DFT results

| Formula | Symmetry | System | Method | Remark | Heat of formation [eV per atom] | measured |
|---|---|---|---|---|---|---|
| In3Cu5O4 | C2 | - | PBE | doubtful: it includes the strain energy of another functional's geometry | -0.44 | - |
| W3Ti2Si4 | C2/m | - | MACE-MPA-0 (machine-learned potential) | - | -0.25 | - |
| In3ScO6 | R-3 | R-3 order with 12% unlike pairs | SevenNet-0 (machine-learned potential) | - | -2.08 | - |
| Mg2Zn2SeTe3 | Fmm2 | - | PET-OMAD-S (machine-learned potential) | - | -0.67 | - |
| cadmium iodide (CdI2) | - | 2D slab | LDA | - | -0.89 | - |
| ScGaN2 | R-3m | - | RPBE | doubtful: it includes the strain energy of another functional's geometry | -0.96 | - |
| AuCuCl2 | P4/mmm | - | r2SCAN+D3(BJ) | doubtful: it includes the strain energy of another functional's geometry | -0.07 | - |
| TaSiC2 | Pmm2 | - | PET-OMAD-S (machine-learned potential) | doubtful: it includes the strain energy of another functional's geometry | 0.39 | - |
| Ge2Si4C | Cm | - | LDA | - | 0.19 | - |
| PbCdTe2 | P3m1 | - | PBEsol | - | -0.20 | - |
| GeSi4C | P3m1 | - | PET-OMAD-S (machine-learned potential) | - | 0.28 | - |
| VHfCN | P4/mmm | - | MACE-MPA-0 (machine-learned potential) | - | -0.94 | - |
| strontium aluminum tantalate (Sr2AlTaO6) | P4/mmm | - | PBEsol | doubtful: it includes the strain energy of another functional's geometry | -3.34 | - |
| Fe3Pt2 | P4/mmm | spins ferromagnetic | PBEsol | - | -0.13 | - |
| BaCaTi2O6 | Pm | - | PBE | doubtful: it includes the strain energy of another functional's geometry | -3.08 | - |
| In2GaAs3 | I-4m2 | - | PBEsol | - | -0.22 | - |
| In2Ga3AlSb6 | P3m1 | - | PBE+D3(BJ) | - | -0.07 | - |
| B3 silver bromide | - | - | r2SCAN+D3(BJ)+SOC | - | -0.50 | AgBr (II): formation enthalpy = -23.78 kcal/mol (298 K) |
| Ag2CuAl2 | I4/mmm | - | r2SCAN | doubtful: it includes the strain energy of another functional's geometry | -0.11 | - |
| RbO | P-62m | - | LDA | - | -1.28 | Rb2O2 (Immm): formation enthalpy = -478.66 kJ/mol (298 K) |
| NbMo3O8 | C2/m | - | PBE | doubtful: it includes the strain energy of another functional's geometry | -2.02 | - |
| MnVP2 | P-3m1 | - | PBE | - | -0.66 | - |
| Ba3SrO2Cl4 | Cm | - | PBE | - | -2.60 | - |
| Pt3PdSiGe3 | Pm | - | PET-OMat-S (machine-learned potential) | - | -0.51 | - |